When an O atom (bonded to H and C, and to La of the surface; donating an H bond to O) of intact adsorbed acetylacetone (enol) on hydroxyl-terminated hexagonal La2O3(0001) with a surface OH density of 10.0 nm⁻² (coverage 0.83 per nm²) is calculated with r2SCAN on r2SCAN+rVV10 geometries (remark: one of several forms of this termination; the surface is metastable, as it has a lower form; at best metastable, as a reacted form is lower; a bond of the surface opens; a little less sure, as it converged slowly), the Bader charge of O (with the core hole, counting its charge) is -0.77 e and the adsorbate's gain of Bader electrons with the core hole (which overstates the charge transfer) is 0.23.

When an O atom (in C5O5W; bonded to C, and to Hf of the surface; one of 2 alike) of the adsorbed product of the step W(CO)6 → W(CO)5* + CO on hydroxylated (-111) face of monoclinic-phase HfO2 bearing 2.3 terminal and 2.3 bridging OH groups per square nanometer (coverage 0.76 per nm²) is calculated with r2SCAN on r2SCAN+rVV10 geometries (remark: the product may have lower forms), the Bader charge of O (ground state) is -1.22 e, the Bader charge of O (with the core hole, counting its charge) is -0.75 e and the adsorbate's gain of Bader electrons with the core hole (which overstates the charge transfer) is 0.15.

When an O atom (in O4Ru; bonded to Ru; one of 2 alike) of reacted RuO4 (turned into CH3O4Ru (with CH3 from the slab, on Si)) on α-cristobalite SiO2(101) with 4.9 Si-CH3 per nm² (coverage 0.61 per nm²) is calculated with r2SCAN on r2SCAN+rVV10 geometries (remark: other products may be lower), the Bader charge of O (ground state) is -0.63 e.

We ran r2SCAN on the V_O–La_Zr center in ordered Hf0.5Zr0.5O2 in Pc, no. 7 (polar orthorhombic phase, Hf and Zr in alternate (001) planes, charge -3, on the O site with 2 Zr at 2.04 to 2.16 Å and 1 Hf at 2.13 Å) (remark: the vacancy's electrons may be shared out unevenly) and found that its Bader charge of O (mean over 2 atoms 3.0 Å from the defect's centre) is -1.35 e, its Bader charge of O (one atom 3.1 Å from the defect's centre) is -1.35 e, its Bader charge of O (one atom 3.3 Å from the defect's centre) is -1.37 e, its Bader charge of Hf (one atom 3.3 Å from the defect's centre) is 2.53 e, its Bader charge of Hf (one atom 3.4 Å from the defect's centre) is 2.50 e and its Bader charge of O (one atom 3.4 Å from the defect's centre) is -1.33 e.

When an O atom (in Cl2MoO2; bonded to Mo) of reacted MoO2Cl2 (turned into Cl3MoO2 (with Cl from the slab, on Si)) on Si0.5Ge0.5(100)(2×1) surface with one chlorine atom bonded to each end of every dimer (coverage 0.82 per nm²) is calculated with r2SCAN on r2SCAN+rVV10 geometries (remark: one random arrangement of the alloy; other products may be lower; less sure, as electrons probably drifted into a level that the hole pulls down), the Bader charge of O (with the core hole, counting its charge) is -0.48 e and the adsorbate's gain of Bader electrons with the core hole (which overstates the charge transfer) is 0.54.

When a surface O atom (bonded to H and 2 Al, and to Al of the adsorbate; 0.1 Å above the adsorbate-free surface's top heavy atom; one of 2 alike) beside the adsorbed product of the step O-H* + AlBr3 → O-AlBr2* + HBr on hydroxylated α-Al2O3(0001), with 15.3 bridging OH per nm² (coverage 0.73 per nm²) is calculated with r2SCAN on r2SCAN+rVV10 geometries (remark: the product may have lower forms), the Bader charge of O (ground state) is -1.54 e and the Bader charge of O (with the core hole, counting its charge) is -0.95 e.

When the Ti_In–Si_In center in cubic indium sesquioxide (charge +2, on the In site with 6 O at 2.13 to 2.23 Å) is calculated with r2SCAN, the Bader charge of O (one atom 1.1 Å from the defect's centre) is -1.49 e, the Bader charge of O (one atom 1.6 Å from the defect's centre) is -1.20 e, the Bader charge of O (one atom 2.3 Å from the defect's centre) is -1.49 e, the Bader charge of O (one atom 2.5 Å from the defect's centre) is -1.49 e, the Bader charge of O (one atom 2.7 Å from the defect's centre) is -1.26 e and the Bader charge of O (one atom 2.8 Å from the defect's centre) is -1.27 e.

We ran r2SCAN on the Zr_Y–Si_Y center in cubic yttrium(III) oxide (charge 0, on the Y site with 6 O at 2.25 to 2.33 Å) and found that its Bader charge of O (one atom 3.5 Å from the defect's centre) is -1.43 e, its Bader charge of O (one atom 3.8 Å from the defect's centre) is -1.44 e, its Bader charge of Y (one atom 4.0 Å from the defect's centre) is 2.21 e, its Bader charge of Y (one atom 4.4 Å from the defect's centre) is 2.15 e, its Bader charge of O (one atom 4.4 Å from the defect's centre) is -1.45 e and its Bader charge of Y (one atom 4.5 Å from the defect's centre) is 2.16 e.